formula  space group  method  result
MnNi₁₄Ga  Amm2, no. 38  DFT (r2SCAN)  resistivity times mean free path along worst axis 12.3 ×10⁻¹⁶ Ω m²; spin polarisation of current 56 %
CaMg₁₅In₄  P4/mmm, no. 123  DFT (r2SCAN)  resistivity times mean free path along worst axis 17.6 ×10⁻¹⁶ Ω m²
CuScGeTe₃  Cmcm, no. 63  r²SCAN+rVV10  resistivity times mean free path along worst axis 148 ×10⁻¹⁶ Ω m²
SrZnAs₂  Pnma, no. 62  DFT (r2SCAN)  resistivity times mean free path along worst axis 764 ×10⁻¹⁶ Ω m²
Ba₂RuAgN  P4/mmm, no. 123  r²SCAN+rVV10  resistivity times mean free path along worst axis 42.1 ×10⁻¹⁶ Ω m²
ordered Ta₀.₂Nb₀.₈C  Immm, no. 71  DFT (r2SCAN)  resistivity times mean free path along worst axis 8.21 ×10⁻¹⁶ Ω m²
Pd₈InP₂  C2/m, no. 12  DFT (r2SCAN)  resistivity times mean free path along worst axis 21.0 ×10⁻¹⁶ Ω m²
La2Ir2Au  Immm  DFT (r2SCAN)  resistivity times mean free path along worst axis 20.6 ×10⁻¹⁶ Ω m²
La₅Sn₂N₂  P4/mmm, no. 123  r²SCAN+rVV10  resistivity times mean free path along worst axis 85.3 ×10⁻¹⁶ Ω m²
Y₃P₂Te  P-3m1, no. 164  DFT (r2SCAN)  resistivity times mean free path along worst axis 114 ×10⁻¹⁶ Ω m²
YPdCuGe₂  I-4m2, no. 119  DFT (r2SCAN)  resistivity times mean free path along worst axis 16.8 ×10⁻¹⁶ Ω m²
CaRu₆As₄  P-6m2, no. 187  DFT (r2SCAN)  resistivity times mean free path along worst axis 27.2 ×10⁻¹⁶ Ω m²
Tb₂Pt₇In₁₆  Cmmm, no. 65  DFT (r2SCAN)  resistivity times mean free path along worst axis 38.5 ×10⁻¹⁶ Ω m²
DyIr2Si2  P4/nmm  DFT (r2SCAN)  resistivity times mean free path along worst axis 42.0 ×10⁻¹⁶ Ω m²
AgCu2NiCl6  P-1  r²SCAN+U  resistivity times mean free path along worst axis 202 ×10⁻¹⁶ Ω m²; spin polarisation of current 100 %
U₂Mo₃Si₄  P2₁/c, no. 14  DFT (r2SCAN)  resistivity times mean free path along worst axis 32.8 ×10⁻¹⁶ Ω m²; spin polarisation of current -15 %
YMgCo2Ni2  Imm2  DFT (r2SCAN)  resistivity times mean free path along worst axis 23.7 ×10⁻¹⁶ Ω m²; spin polarisation of current 61 %
Ti₄Nb₃Mo₄  C2/m, no. 12  DFT (r2SCAN)  resistivity times mean free path along worst axis 15.1 ×10⁻¹⁶ Ω m²
Hf₃Ni₂Rh₂As₄  Pm, no. 6  DFT (r2SCAN)  resistivity times mean free path along worst axis 66.7 ×10⁻¹⁶ Ω m²
SrAu₂  Imma, no. 74  DFT (r2SCAN)  resistivity times mean free path along worst axis 28.0 ×10⁻¹⁶ Ω m²
SrMnFeP₂  I-4m2, no. 119  DFT (r2SCAN)  resistivity times mean free path along worst axis 61.3 ×10⁻¹⁶ Ω m²; spin polarisation of current 93 %
Th₂Ru₆C₅  P4/mbm, no. 127  DFT (r2SCAN)  resistivity times mean free path along worst axis 23.8 ×10⁻¹⁶ Ω m²
Mn₄AlGeC₂  P-6m2, no. 187  DFT (r2SCAN)  resistivity times mean free path along worst axis 28.1 ×10⁻¹⁶ Ω m²
Sc₄MgPd₃  P4/mmm, no. 123  DFT (r2SCAN)  resistivity times mean free path along worst axis 13.4 ×10⁻¹⁶ Ω m²
MnCoAl2  I4/mmm  DFT (r2SCAN)  resistivity times mean free path along worst axis 26.2 ×10⁻¹⁶ Ω m²
Au8Al2Bi  C2/m  DFT (r2SCAN)  resistivity times mean free path along worst axis 17.2 ×10⁻¹⁶ Ω m²
Cr2NiB2  P4/mbm  DFT (r2SCAN)  resistivity times mean free path along worst axis 18.0 ×10⁻¹⁶ Ω m²
Ti3Ir5  Cmmm  DFT (r2SCAN)  resistivity times mean free path along worst axis 17.0 ×10⁻¹⁶ Ω m²
La₅Pd₂In₁₉  P4/mmm, no. 123  DFT (r2SCAN)  resistivity times mean free path along worst axis 44.2 ×10⁻¹⁶ Ω m²
Zr₂Mn₃Ir  R-3m, no. 166  DFT (r2SCAN)  resistivity times mean free path along worst axis 14.0 ×10⁻¹⁶ Ω m²; spin polarisation of current 16 %
La₉ScIn₂  P4/mmm, no. 123  DFT (r2SCAN)  resistivity times mean free path along worst axis 50.9 ×10⁻¹⁶ Ω m²
Ba₃In₂GeSi  Imm2, no. 44  DFT (r2SCAN)  resistivity times mean free path along worst axis 444 ×10⁻¹⁶ Ω m²